Computed values

1. Ag1 Au5 Ga1 in #123, Li_Ga, substituted fraction x = 1/4: r2SCAN ΔE_sub -0.26 eV
2. Rh4CuAl3 in Pmmm, Pt substituting for Rh (next to 8 Al and 6 Rh), 1 in 16: HSE06 ΔE_sub 0.04 eV
3. Mo1 S8 V1 W2 in #44, As_S (site 3 of 4), substituted fraction x = 1/16: optB88-vdW ΔE_sub 2.42 eV
4. D019 MoCo3, Al_Mo, substituted fraction x = 1/6: AM05 (remark: doubtful: it includes the strain energy of another functional's geometry) ΔE_sub -0.52 eV
5. Co1 Si1 Ti1 in #189, Fe_Co, substituted fraction x = 1/9: HSE06 ΔE_sub 0.98 eV
6. tritin tetroxide in #14, Ag_Sn (3-fold site), substituted fraction x = 1/12: rVV10 ΔE_sub 3.64 eV
7. Heusler FeCo2Ge in #225, Cu_Fe, substituted fraction x = 1/8: LDA (remark: doubtful: it includes the strain energy of another functional's geometry) ΔE_sub -0.48 eV
8. Sr2Rh4NiSb3 in C222, Pt substituting for Rh (site 2 of 3), 1 in 12: PBEsol ΔE_sub 0.15 eV